DFT results

According to PBEsol on HSE06 geometries, the Si_Al-V_N complex in wurtzite AlN (P63mc, #186) (charge +1, spin 1/2, about Cs symmetry, nucleus: N with 1 Si at 1.79 Å and 3 Al at 1.92 to 1.95 Å, 1.79 Å from the atom with the most spin, mean of 2 alike) has an isotropic part of the nitrogen-14 hyperfine tensor of 12.8 MHz, a ¹⁴N anisotropic hyperfine constant b (A∥ = a + 2b) of 2.00 MHz, a ¹⁴N nuclear quadrupole coupling constant of 0.97 MHz and a site spin magnetisation (Voronoi-cell integration) of 0.041 electrons.
At the HSE06 hybrid DFT level, the C_B-N_B complex in h-BN (at the measured lattice, charge 0, spin 1/2, about C1 symmetry, nucleus: N with 2 N at 1.40 to 1.41 Å, part of the defect and with the most spin) shows an isotropic part of the nitrogen-14 hyperfine tensor of 42.6 MHz, a ¹⁴N anisotropic hyperfine constant b (A∥ = a + 2b) of 40.8 MHz, a ¹⁴N nuclear quadrupole coupling constant of 4.51 MHz, a η of 0.36, a site spin magnetisation (Voronoi-cell integration) of 0.669 electrons and a s-orbital spin population in the atom's PAW sphere of 0.023 electrons.
At the r2SCAN on HSE06 geometries level, the In_Ga-Mg_Ga complex in hexagonal GaN (charge 0, spin 1/2, about C1 symmetry, nucleus: N with 2 Ga at 1.89 Å, 1 Mg at 2.03 Å and 1 In at 2.07 Å, 3.24 Å from the atom with the most spin) (remark: may not be the lowest state of this charge; the cell is far too small for this state; sensitive to the k-mesh; in a test radical the isotropic part was over 25% off the all-electron value) shows an isotropic part of the nitrogen-14 hyperfine tensor of 1.70 MHz and a ¹⁴N anisotropic hyperfine constant b (A∥ = a + 2b) of 1.66 MHz.